Simulation summary

1. OH⁻-induced splitting of Si(OH)2F-OSi(OH)3 (SiO2 model cluster) at its Si–O bond under aqueous conditions, with 2 extra explicit water molecules and 1 M etchant, via an associative route: PBE0-D3(BJ)/SMD//B3LYP-D4 (remark: this method missed its lab check; the change with temperature is unreliable) log10 of the Eyring rate per bond in s⁻¹ (80 °C, 1 mol/L of etchant) 6.8